* hydroxylated monoclinic HfO2(-111), with 2.3 terminal OH and 2.3 bridging OH per nm², reaction O-[C3H9Si]* + MoO2Cl2 → O-MoO2Cl* + [C3H9Si]Cl at a full inhibitor layer of (dimethylamino)trimethylsilane (bound by SiMe3(NMe2) + H* → SiC3H9* + C2H7N; 3.1 per nm²), 1.31 nm² cell: r2SCAN+rVV10 (remark: not checked against measurements) reaction energy (from the separated reactants to the adsorbed products) -1.17 eV, reaction energy (from the separated reactants to the separated products) -0.96 eV
* bare (0001) face of ruthenium, reaction [C6H15O3Si]* + HfCp2Me2 → Me* + [C6H15O3Si]Hf(C5H5)2Me* (HfCp2Me2 = bis(cyclopentadienyl)dimethylhafnium) at a full inhibitor layer of trimethoxy(propyl)silane (bound by Si(nPr)(OMe)3 → SiC6H15O3* + ½ H2; 1.9 per nm²), less one molecule per cell,, A = 1.57 nm² per cell: r2SCAN+rVV10 (remark: not checked against measurements) reaction energy (from the separated reactants to the adsorbed products) -0.54 eV
* amorphous SiO2 surface bearing 4.1 OH groups per nm², reaction O-H* + Y(MeCp)3 → O-Y(MeCp)2* + MeCpH (Y(MeCp)3 = tris(methylcyclopentadienyl)yttrium), A = 1.45 nm² per cell: optB88-vdW//r2SCAN+rVV10 (remark: not checked against measurements; one patch of a glass that a learned potential made; the slab has a lower form) reaction energy (from the separated reactants to the adsorbed products) -2.06 eV, reaction energy (from the separated reactants to the separated products) -1.02 eV, reaction energy (from the separated reactants to the separated products, with the surface annealed) -1.59 eV, desorption energy of the gaseous product 1.04 eV
* bare (111) face of copper, reaction HfCl4 → HfCl3* + Cl* at a full inhibitor layer of phenol (bound by phenol → C6H5O* + ½ H2; 4.7 per nm²), less one molecule per cell,, A = 1.48 nm² per cell: optB88-vdW//r2SCAN+rVV10 (remark: not checked against measurements; the inhibitors move aside, over an unknown barrier) reaction energy (from the separated reactants to the adsorbed products) 0.01 eV
* bare TiN(100), reaction MoCl5 → MoCl5* (between the inhibitors) at a full inhibitor layer of 1,2-ethanedithiol (bound by ethanedithiol → C2H5S2* + ½ H2; 3.4 per nm²), 1.78 nm² cell: rev-vdW-DF2//r2SCAN+rVV10 (remark: not checked against measurements; other bonds change too; the inhibitors move aside, over an unknown barrier; the reference layer relaxed to a lower form) reaction energy (from the separated reactants to the adsorbed products) -2.22 eV
* bare (110) face of tungsten, reaction Hf(NEtMe)4 → C12H31HfN4* + H* (by C-H scission; Hf(NEtMe)4 = tetrakis(ethylmethylamido)hafnium) at a full inhibitor layer of aniline (bound by aniline → C6H6N* + ½ H2; 2.7 per nm²), A = 1.48 nm² per cell: rev-vdW-DF2//r2SCAN+rVV10 (remark: not checked against measurements; a product has no bond to the surface, and might desorb) reaction energy (from the separated reactants to the adsorbed products) -0.14 eV
* amorphous MoO3 with 4.1 OH per nm² (a model of molybdenum's native oxide), reaction [C2H5O]* + Ru(tmm)(CO)3 → [C2H5O]Ru(tmm)(CO)2* + CO (Ru(tmm)(CO)3 = tricarbonyl(trimethylenemethane)ruthenium) at a full inhibitor layer of ethanol (bound by EtOH + OH* → C2H5O* + H2O; 3.4 per nm²), 1.46 nm² cell: HSE06-D3(BJ)//r2SCAN+rVV10 (remark: not checked against measurements; a structure isn't fully relaxed; one patch of a glass that a learned potential made) reaction energy (from the separated reactants to the adsorbed products) 1.17 eV
* Mo(110)-(2×1)-O (0.5 ML, threefold hollow sites), reaction [C6H6N]* + HfCl4 → Cl* + [C6H6N]HfCl3* at a full inhibitor layer of aniline (bound by aniline → C6H6N* + ½ H2; 3.9 per nm²), less one molecule per cell,, A = 1.82 nm² per cell: r2SCAN+rVV10 (remark: not checked against measurements) reaction energy (from the separated reactants to the adsorbed products) -0.70 eV, reaction energy (from the separated reactants to the separated products) 1.77 eV